Within HSE06, a neutral missing Li atom (V_Li) in potassium lithium hafnium selenide K2Li2HfSe4 in C2/m, no. 12 (27-atom host supercell, chemical potentials taken from the elemental phases) (remark: doubtful: it includes the strain energy of another functional's geometry) is found to have an E_f of 3.32 eV.
A neutral missing Ru atom (V_Ru) (next to 2 Cu, 6 Ru and 6 Ta) in Ta-Ru-Cu compound Ta3Ru4Cu in Pmmm, no. 47 (32-atom host supercell, chemical potentials taken from the elemental phases) was studied in PET-OMAD-S (machine-learned potential), where its E_f equals 2.05 eV.